Computed values

Calculations on the reaction Si(SiH3)4(g) → Si(SiH3)3* + SiH3* (dissociative adsorption) at two neighbouring rebonded atoms at a step's foot (bare Si and bare Si) on Si(001)-(2×1):H surface with SB steps of the rebonded type, bare only at the reaction site (lateral cell area of 4.73 nm²) with HSE06-D3(BJ)//r2SCAN+rVV10 (remark: r2SCAN+rVV10 missed its lab check on barriers; a barrierless path may exist) yield an activation energy from the adsorbed state of 0.44 eV, a transition-state energy relative to the separated reactants of -0.57 eV, a reverse barrier of 2.71 eV and an overall kinetic barrier (largest cumulative energy climb between any state and a later one) of 0.44 eV. Calculations on one W atom on freestanding single-layer graphene hosting a DV(555-777) defect (saddle-point geometry for through-sheet diffusion) with r2SCAN+rVV10 yield a vertical distance from the sheet midplane of 0.02 Å, an atoms-in-molecules (AIM) charge on W of 1.79 e, a site-projected moment of W (Hirshfeld scheme) of 1.05 μ_B, a total magnetic moment of 2 μ_B, a nearest-neighbor W–C distance of 1.94 Å and a sheet deformation energy of 9.25 eV. Calculations on a Ga atom (with a share of the trapped electrons; neighbours O at 1.83, 1.88 and 1.88 Å; nearest metal In at 2.74 Å; 6.31 Å from the defect) at interstitial H (charge -1; as a hydroxyl; nearest metals In at 2.7 Å, In at 2.8 Å, In at 2.8 Å, Ga at 2.8 Å and Ga at 2.9 Å) in underdense amorphous InGaZnO4 of density 4.75 g/cm³ with HSE06 on r2SCAN geometries (remark: such values missed their lab check; a learned potential made the glass; it may ionize in a larger cell; metals trap two of the electrons, and in HSE06 such forms are almost never as stable as charge +1; includes a lasting rearrangement of the glass) yield a ⁷¹Ga C_Q of -21.2 MHz and a ηQ of 0.65. Calculations on SiH2Cl2 on the bare copper (111) surface (adsorbed without dissociation, 1.14/nm²) with RPA@PBEsol//r2SCAN+rVV10 (remark: not checked against measurements; the RPA's k-mesh may be too coarse) yield an Ead (negative values indicate attraction to the surface) of -0.07 eV.